compound  symmetry  case  functional  bulk modulus B [GPa]
Li2 Mo2 O8 Zn1  R3  -  r²SCAN+U  22
Ir1 Si1 Tb1  Pnma  -  r2SCAN meta-GGA  151
Ca2 Ga1 Pd2  C2/c  -  r2SCAN meta-GGA  68
spinel MgRh2O4  -  no spin  r2SCAN meta-GGA  188